{"compound": "Mn2AgAl3", "space_group": "P4/mmm", "system": "(101) surface, 10.7 Å film", "method": "MS-B86bl", "work function Φ [eV]": 4.1}
{"compound": "Mo4 V5", "space_group": "I4/mmm", "system": "(110) facet, 12.9 Å film", "method": "optPBE-vdW", "work function Φ [eV]": 4.8}